Calculated properties

## α-cristobalite SiO2(101) with 4.9 single silanols per nm², band of the O-H stretch of hydrogen-bonded OH bonded to Si (one mode per cell) at the reacting site after the step O-H* + Ru(EtCp)(dmpd) → O-Ru(EtCp)* + Hdmpd (dmpd = 2,4-dimethylpentadienyl), 1.6 nm² cell
DFT (PBEsol) results
remark: not checked against measurements; the product may have lower forms; rough, from few k-points
infrared intensity (per cell, summed over both in-plane directions): 1300 km/mol

## gas-phase dissociative ionization e⁻ + MoCl5(OMe2) → MoCl4(OMe2) + Cl⁺ + 2 e⁻
r²SCAN-D4//ωB97X-D3(BJ) results
remark: not checked against measurements
thermochemical threshold energy at 0 K: 15.09 eV

## adsorbate-free Si(001)-(2x1), band of the bend of SiH bonded to C and two Si (mixed with the skeletal bend at C bonded to four Si; C-Si stretch of SiH2 bonded to C and Si; the highest in wavenumber of 3 such; one mode per cell) at the reacting site after the step Si2H6(g) → Si2H5* + H* (at the two atoms of one dimer (bare Si and bare C)), 2.4 nm² cell
r²SCAN+rVV10 results
remark: not checked against measurements; this method's intensities are noisy on Si and Ge, and weak ones by twofold or more; the product may have lower forms
infrared intensity (per cell, field normal to the surface): 2.4 km/mol

## breaking of the Si–Cl bond in SiCl3-Cl by aqueous HF2⁻, 3 further explicit waters, etchant at 1 mol/L, an alternative to the lowest path found, associative path
PBE0-D3(BJ)/SMD//B3LYP-D4 results
remark: this method missed its lab check
Gibbs energy barrier at 25 °C (largest rise from the reactants or any minimum reached first): 56.3 kJ/mol

## the reactant complex of the gas-phase reaction SiCl3(CH2CH2CH3) + Si(NH2)(OSiH3)3 → Si(OSiH3)3(NHSiCl2(CH2CH2CH3)) + HCl, singlet; second reactant: a molecular model of an amino group on oxide; surface modeled: silicon oxynitride
ωB97X-D3(BJ) results
entropy at 298 K and 1 bar relative to the separated reactants: -184.4 J/(mol K)
total Hirshfeld charge on the first reactant's atoms: 0.03 e

## adsorbate-free Si(001)-(2×1), reaction C2H4(g) → C2H4* (addition to dangling bonds; one C atom bonds to each site) at the two atoms of one dimer (bare Ge and bare Ge), 2.36 nm² cell
RPBE//r²SCAN+rVV10 results
remark: not checked against measurements
adsorption energy before reaction (negative if bound): -0.16 eV
reaction energy (from the separated reactants to the product): -0.62 eV

## the reaction SiH3Cl* → SiH3* + Cl* on Co/Si-terminated CoSi(100)
harmonic transition-state theory on RPBE//rev-vdW-DF2 results
remark: it probably has a faster way to split
log10 of the forward rate constant in s⁻¹ (200 °C): 8.8
log10 of the forward rate constant in s⁻¹ (300 °C): 9.6
log10 of the forward rate constant in s⁻¹ (400 °C): 10.1
log10 of the backward rate constant in s⁻¹ (300 °C, per site at unit coverages): 9.0
log10 of the reaction probability per collision from the gas (300 °C): -1.0

## a-Si3N4 (F: 4.3 nm⁻², NH: 4.3 nm⁻²), full inhibitor layer of aniline (bound by aniline → C6H6N* + H*, opening a bond of the surface), 1.16 nm² cell, 3.4 molecules per nm²
ωB97M-V//r²SCAN+rVV10 results
remark: r2SCAN+rVV10 missed its lab check on layers' densities and losses; one patch of a glass that a learned potential made; the slab has a lower form; this layer may not form
mean reaction energy per molecule: -1.32 eV
reaction energy of putting back the most weakly held molecule: -1.01 eV